DFT results

## WSeS on HfSSe
r2SCAN+rVV10 results
interlayer binding energy per unit area: 15.6 meV/Å^2
interlayer distance: 3.46 Å
interface dipole: -0.0165 eV

## BiOCl/BiOI vdW heterojunction
r2SCAN+rVV10 results
interlayer binding energy per unit area: 11.3 meV/Å^2
interlayer distance: 3.50 Å
interface dipole: 0.0203 eV

## ScOBr/PbBi₂Te₄ vdW heterojunction
r2SCAN+rVV10 results
interlayer binding energy per unit area: 10.4 meV/Å^2
interlayer distance: 3.65 Å
interface dipole: -0.0676 eV

## CaI₂/ZrSe₃ vdW heterojunction
r2SCAN+rVV10 results
interlayer binding energy per unit area: 10.9 meV/Å^2
interlayer distance: 3.70 Å
interface dipole: -0.0445 eV

## WTeS on Mo0.75W0.25Te2
r2SCAN+rVV10 results
interlayer binding energy per unit area: 17.8 meV/Å^2
interlayer distance: 3.60 Å
interface dipole: 0.129 eV

## MgAl₂Se₄/SnSe₂ vdW heterojunction
r2SCAN+rVV10 results
remark: unreliable, as it has next to no gap
interlayer binding energy per unit area: 11.8 meV/Å^2
interlayer distance: 3.67 Å
interface dipole: -0.256 eV

## MgAl₂S₄/MoSe₂ vdW heterojunction
r2SCAN+rVV10 results
interlayer binding energy per unit area: 14.3 meV/Å^2
interlayer distance: 3.68 Å
interface dipole: -0.0774 eV

## PtSeTe/PdSe₂ vdW heterojunction
r2SCAN+rVV10 results
interlayer binding energy per unit area: 15.9 meV/Å^2
interlayer distance: 3.42 Å
interface dipole: -0.128 eV

## ZrSeS/MoₓW₁₋ₓS₂ (x = 0.5) vdW heterojunction
r2SCAN+rVV10 results
interlayer binding energy per unit area: 15.8 meV/Å^2
interlayer distance: 3.32 Å
interface dipole: 0.0591 eV

## PdS2 on MgAl2Se4
r2SCAN+rVV10 results
interlayer binding energy per unit area: 13.2 meV/Å^2
interlayer distance: 3.40 Å
interface dipole: 0.0791 eV

## ZrNCl on phosphorene
r2SCAN+rVV10 results
interlayer binding energy per unit area: 14.2 meV/Å^2
interlayer distance: 3.44 Å
interface dipole: -0.103 eV

## ZrSSe/PdSe₂ vdW heterojunction
r2SCAN+rVV10 results
interlayer binding energy per unit area: 14.4 meV/Å^2
interlayer distance: 3.28 Å
interface dipole: 0.126 eV

## MoₓW₁₋ₓS₂ (x = 0.75)/InSe vdW heterojunction
r2SCAN+rVV10 results
interlayer binding energy per unit area: 14.4 meV/Å^2
interlayer distance: 3.46 Å
interface dipole: -0.00493 eV

## MgI₂/WSe₂ vdW heterojunction
r2SCAN+rVV10 results
interlayer binding energy per unit area: 12.4 meV/Å^2
interlayer distance: 3.73 Å
interface dipole: -0.0819 eV

## WSSe on BiTeI
r2SCAN+rVV10 results
interlayer binding energy per unit area: 13.6 meV/Å^2
interlayer distance: 3.63 Å
interface dipole: -0.00804 eV

## WSTe/SnSb₂Te₄ vdW heterojunction
r2SCAN+rVV10 results
interlayer binding energy per unit area: 16.3 meV/Å^2
interlayer distance: 3.82 Å
interface dipole: -0.121 eV

## In2Se3-oct/SnS₂ vdW heterojunction
r2SCAN+rVV10 results
interlayer binding energy per unit area: 12.2 meV/Å^2
interlayer distance: 3.46 Å
interface dipole: 0.0341 eV

## MoₓW₁₋ₓSe₂ (x = 0.25)/InSe vdW heterojunction
r2SCAN+rVV10 results
interlayer binding energy per unit area: 14.3 meV/Å^2
interlayer distance: 3.52 Å
interface dipole: -0.0356 eV

## Bi₂Se₃/phosphorene vdW heterojunction
r2SCAN+rVV10 results
remark: unreliable, as it has next to no gap
interlayer binding energy per unit area: 16.5 meV/Å^2
interlayer distance: 3.38 Å
interface dipole: 0.0241 eV

## WSi₂N₄/ZnPS₃ vdW heterojunction
r2SCAN+rVV10 results
interlayer binding energy per unit area: 17.3 meV/Å^2
interlayer distance: 3.38 Å
interface dipole: -0.0688 eV

## WSe₂/WSTe vdW heterojunction
r2SCAN+rVV10 results
interlayer binding energy per unit area: 18.1 meV/Å^2
interlayer distance: 3.75 Å
interface dipole: 0.0810 eV

## SrFI/InSe vdW heterojunction
r2SCAN+rVV10 results
interlayer binding energy per unit area: 9.64 meV/Å^2
interlayer distance: 3.68 Å
interface dipole: -0.0682 eV

## HgI₂/HfS₂ vdW heterojunction
r2SCAN+rVV10 results
interlayer binding energy per unit area: 9.94 meV/Å^2
interlayer distance: 3.54 Å
interface dipole: -0.0442 eV

## PbO/WSi₂N₄ vdW heterojunction
r2SCAN+rVV10 results
interlayer binding energy per unit area: 13.2 meV/Å^2
interlayer distance: 3.63 Å
interface dipole: 0.153 eV